Crystal  System  Method  Remark  Result
CH2(ads) on (Al,Co)-terminated CoAl(110) with CH3(ads) already present at 7.7 nm⁻²  slab area 0.91 × 10⁻¹⁴ cm² per cell  rev-vdW-DF2  this method missed its lab check on clean surfaces  formation energy relative to CH4(g) and H2(g) 1.79 eV; change in adsorbate binding energy from the clean surface (positive = weakened, negative = strengthened) 1.00 eV
atomic C adsorbed on Si-terminated TaSi2(10-12) precovered with 15.7 Si per nm²  slab area 1.53 × 10⁻¹⁴ cm² per cell  optB88-vdW//rev-vdW-DF2  the same calculation in rev-vdW-DF2 missed its lab check on clean surfaces; the surface itself rearranges; the layer rearranges into a lower form than its reference; an adsorbed state may be short-lived; the layer has a lower arrangement that the search missed; the layer is metastable  formation energy relative to CH4(g) and H2(g) 1.94 eV
SiH3SiHSiH3 on NiSi(111) (Ni/Si termination) precovered by 1-dimethylamino-2-propoxide at 1.9 per nm²  1.54 nm² cell, dmap: 1-dimethylamino-2-propoxide  optB88-vdW//rev-vdW-DF2  the same calculation in rev-vdW-DF2 missed its lab check on clean surfaces; the layer has a lower arrangement that the search missed  formation energy relative to SiH4(g) and H2(g) -0.90 eV
Ru(cymene) adsorbed on Ru(10-15) precovered with 8.9 O per nm²  1.69 nm² cell, cymene: p-cymene  rev-vdW-DF2  this method missed its lab check on clean surfaces; the layer has a lower arrangement that the search missed; the search may have missed a lower arrangement of the layer  energy of formation from Ru(s), CH4(g) and H2(g) 6.07 eV
CH2CHCH adsorbed on Ni-terminated δ-Ni2Si(100) (axes b < a < c) precovered with 15.3 Si per nm²  1.05 nm² cell  RPBE//rev-vdW-DF2  the same calculation in rev-vdW-DF2 missed its lab check on clean surfaces; the surface itself rearranges  formation energy relative to CH4(g) and H2(g) 3.40 eV; change in adsorbate binding energy from the clean surface (positive = weakened, negative = strengthened) -0.45 eV
an O vacancy near the interface of Hf0.5Zr0.5O2/SiO2 on Si(001)  1.7 Å into the amorphous Hf0.5Zr0.5O2 from interface 2, the first interface of SiO2 with Hf0.5Zr0.5O2, at a site bonded to 3 Hf, Fermi level at the VBM of Si, against O2 molecules  HSE06  one site in one model; not converged with the cell's size; a lower structure may be missing; not checked against measurements  ΔE_f, charge state +2 4.39 eV
oxygen interstitial near the heterointerface of an amorphous HfO2 film on amorphous In3GaZn2O8  4.3 Å into the amorphous In3GaZn2O8 from interface 2, bonded to 2 In + 2 Zn at charge +2, bonded to 3 In + 1 Zn at charge -2, Fermi level at the VBM of amorphous In3GaZn2O8, against O2 molecules  r2SCAN  one site in one model; the defect moves or rebonds away from this site; not checked against measurements  ΔE_f, charge state +1 0.53 eV
atomic H adsorbed on Si-terminated MnP-type RhSi(011) (axes b < a < c) precovered with 10.1 Si per nm²  slab area 1.58 × 10⁻¹⁴ cm² per cell  RPBE//rev-vdW-DF2  the same calculation in rev-vdW-DF2 missed its lab check on clean surfaces; the surface itself rearranges; the search may have missed a lower arrangement of the layer  ΔE_f (vs. H2(g)) -0.37 eV; change in adsorbate binding energy from the clean surface (positive = weakened, negative = strengthened) -0.15 eV
adsorbed HfH(NH)F on Hf/N-terminated HfN(100)  -  RPBE//rev-vdW-DF2  the same calculation in rev-vdW-DF2 missed its lab check  formation energy ΔE_f with respect to solid hafnium and gaseous HF, NH3 and H2 -3.38 eV
adsorbed HCO on Al/Ru-terminated RuAl(110)  -  r²SCAN+rVV10//rev-vdW-DF2  the same calculation in rev-vdW-DF2 missed its lab check; the slab's lower magnetic state isn't used  formation energy E_f with respect to gaseous CH4, H2O and H2 0.76 eV
NH adsorbed on N-precovered (9.9 nm⁻²) Si-terminated CoSi2(111)  slab area 1.12 × 10⁻¹⁴ cm² per cell  optB88-vdW//rev-vdW-DF2  the same calculation in rev-vdW-DF2 missed its lab check on clean surfaces; the surface itself rearranges; the layer rearranges into a higher form than its reference, and a lower one may exist; may include a further rebuilding of the surface  formation energy relative to NH3(g) and H2(g) -0.53 eV; change in adsorbate binding energy from the clean surface (positive = weakened, negative = strengthened) -0.74 eV
CHOH adsorbed on Ir(111) precovered with 1.9 (EtCp) per nm²  1.61 nm² cell  rev-vdW-DF2  this method missed its lab check on clean surfaces  formation energy E_f with respect to gaseous CH4, H2O and H2 1.13 eV
atomic H adsorbed on Co/Si-terminated CoSi(100) precovered with 1.9 (Cp) per nm²  1.56 nm² cell  r²SCAN+rVV10//rev-vdW-DF2  the same calculation in rev-vdW-DF2 missed its lab check on clean surfaces; the slab's lower magnetic state isn't used  ΔE_f (vs. H2(g)) -0.34 eV
AlH(CH3) on Al/Sc-terminated Al3Sc(111) with preadsorbed acac (2.5 nm⁻²)  2.03 nm² cell, acac: acetylacetonate  optB88-vdW//rev-vdW-DF2  the same calculation in rev-vdW-DF2 missed its lab check on clean surfaces  formation energy from bulk Al and gaseous CH4 -0.81 eV
interstitial O near the interface of HfO2/SiO2 on Si(110)  3.3 Å into the Si from interface 1, the upper (110) face of Si against SiO2, bonded to 2 Si at charge 0, Fermi level at the VBM of Si, against O2 molecules  r2SCAN  one site in one model; not checked against measurements  ΔE_f, charge state 0 -3.00 eV
chlorine interstitial near the heterointerface of an amorphous Al2O3 film on amorphous InGaZnO4  0.9 Å into the amorphous InGaZnO4 from interface 1, bonded to 1 Ga + 1 Zn at charge +1, bonded to 1 Ga + 1 Zn at charge -1, Fermi level at the VBM of amorphous InGaZnO4, against Cl2 molecules  HSE06  one site in one model; includes a wider rearrangement of the stack; the defect moves or rebonds away from this site; not checked against measurements  ΔE_f, charge state +1 -0.69 eV; ΔE_f, charge state 0 0.99 eV
Cl-doped amorphous Ga-Zn-O (one Cl_O, Ga:Zn = 1:2)  Fermi level at the conduction band edge, reference states ½Cl2 and ½O2, oxygen site with original nearest neighbors Ga (1.85 Å) and Zn (2.01, 2.01, 2.10 Å)  HISS  a learned potential made the glass; not checked against measurements; one site in one model; may include the glass's own relaxation; includes a lasting rearrangement of the glass  ΔE_f (charge +1) 2.59 eV
near-interface H interstitial in the nitrided SiO2/4H-SiC(11-20) stack  2.1 Å into the amorphous SiO2 from interface 1, bonded to 1 N at charge +1, bonded to 1 Si at charge -1, Fermi level at the VBM of 4H-SiC, against H2 molecules  HSE06  one site in one model; not checked against measurements  ΔE_f, charge state -1 3.86 eV
HCOO adsorbed on Rh(111) precovered with 1.3 acac per nm²  1.57 nm² cell, acac: acetylacetonate  rev-vdW-DF2  this method missed its lab check on clean surfaces  formation energy E_f with respect to gaseous H2O, CH4 and H2 0.99 eV
interstitial O near the interface of monoclinic HfO2(001) on amorphous SiO2  5.1 Å into the monoclinic HfO2 from interface 2, bonded to 3 Hf + 1 O at charge +2, bonded to 3 Hf at charge -2, Fermi level at the VBM of monoclinic HfO2, against O2 molecules  HISS  one site in one model; not checked against measurements  ΔE_f, charge state +1 0.33 eV
Mo(N(CH3)2)3 adsorbed on Mo/Si-terminated tetragonal MoSi2(110)  -  optB88-vdW//rev-vdW-DF2  the same calculation in rev-vdW-DF2 missed its lab check  formation energy ΔE_f with respect to solid molybdenum and gaseous CH4, NH3 and H2 3.12 eV
N-on-O substitutional defect near the amorphous HfO2/amorphous InGaZn4O7 heterointerface  4.0 Å into the amorphous InGaZn4O7 from interface 2, at a site bonded to 1 Ga + 2 Zn, Fermi level at the VBM of amorphous InGaZn4O7, against N2 molecules and O2 molecules  HSE06  one site in one model; includes a wider rearrangement of the stack; not converged with the cell's size; an unsure charge correction; not checked against measurements  ΔE_f, charge state +5 -4.73 eV
Al(CH3)Cl on Al-terminated D0₂₃-ZrAl3(110)  -  r²SCAN+rVV10//rev-vdW-DF2  the same calculation in rev-vdW-DF2 missed its lab check  formation energy ΔE_f with respect to solid aluminum and gaseous CH4, HCl and H2 -1.67 eV
interstitial O near the orthorhombic Hf0.5Zr0.5O2(100)/amorphous SiO2 interface  1.3 Å into the amorphous SiO2 from interface 1, bonded to 1 O + 1 Si at charge 0, bonded to 1 Hf + 1 Si at charge -2, Fermi level at the VBM of orthorhombic Hf0.5Zr0.5O2, against O2 molecules  HISS  one site in one model; not checked against measurements  ΔE_f, charge state 0 0.84 eV; ΔE_f, charge state -1 4.31 eV; ΔE_f, charge state -2 6.48 eV
Rh(CO) adsorbed on Al/Rh-terminated RhAl(110) precovered with 5.9 Al(CH3) per nm²  1.01 nm² cell  optB88-vdW//rev-vdW-DF2  the same calculation in rev-vdW-DF2 missed its lab check on clean surfaces  formation energy ΔE_f with respect to solid rhodium and gaseous CH4, H2O and H2 -0.36 eV; change in adsorbate binding energy from the clean surface (positive = weakened, negative = strengthened) -1.93 eV
H_i in a-In-Sn-O (In:Sn = 1:1)  site mean, E_F set to the CBM, μ = ½E(H2)  HSE06  a learned potential made the glass; not checked against measurements  ΔE_f (charge +1) -1.31 eV; formation energy in charge state -1 (hydride configurations only for charge -1) 1.73 eV
O vacancy near the interfaces of ZrO2 over SiO2 on Si(001)  2.7 Å into the amorphous SiO2 from interface 3, the second interface of SiO2 with ZrO2, at a site bonded to 1 Si + 1 Zr, Fermi level at the VBM of Si, against O2 molecules  HISS  one site in one model; not checked against measurements  ΔE_f, charge state +1 5.96 eV; ΔE_f, charge state 0 6.62 eV
interstitial H near the HfO2/GaAs(001) interface, the GaAs being Ga-terminated  4.4 Å into the amorphous HfO2 from interface 2, the lower cation-terminated (001) face of GaAs against HfO2, bonded to 1 O at charge +1, bonded to 2 Hf at charge -1, Fermi level at the VBM of GaAs, against H2 molecules  r2SCAN  one site in one model; not checked against measurements  ΔE_f, charge state -1 1.18 eV
near-interface Hf_Si in the SiO2/Si3N4 system  1.3 Å into the amorphous SiO2 from interface 2, at a site bonded to 1 N + 3 O, Fermi level at the VBM of amorphous Si3N4, against hcp Hf and Si  HSE06  one site in one model; a hybrid's energy for a metal is a doubtful reference; not checked against measurements  ΔE_f, charge state 0 -1.19 eV
SiH3SiH2 adsorbed on O-precovered (5.9 nm⁻²) Si-terminated Mo3Si(110)  slab area 1.35 × 10⁻¹⁴ cm² per cell  optB88-vdW//rev-vdW-DF2  the same calculation in rev-vdW-DF2 missed its lab check on clean surfaces; the layer rearranges into a higher form than its reference, and a lower one may exist; an adsorbate has partly split  formation energy relative to SiH4(g) and H2(g) -1.35 eV; change in adsorbate binding energy from the clean surface (positive = weakened, negative = strengthened) 0.30 eV
V_N defect in the interface region of HfO2 on GaN(0001)  6.2 Å into the GaN from interface 2, the N face, (000-1), of GaN against HfO2, at a site bonded to 4 Ga, Fermi level at the VBM of GaN, against N2 molecules  HSE06  one site in one model; not checked against measurements  ΔE_f, charge state +3 -0.11 eV; ΔE_f, charge state +2 0.55 eV; ΔE_f, charge state +1 1.05 eV; ΔE_f, charge state 0 4.14 eV; ΔE_f, charge state -1 7.23 eV
interstitial O near the interface of amorphous HfO2 on amorphous In2O3  1.7 Å into the amorphous HfO2 from interface 2, bonded to 2 In + 1 O at charge +2, bonded to 2 Hf + 1 In at charge -2, Fermi level at the VBM of amorphous In2O3, against O2 molecules  r2SCAN  one site in one model; its depth differs with its charge; not checked against measurements  ΔE_f, charge state +1 0.03 eV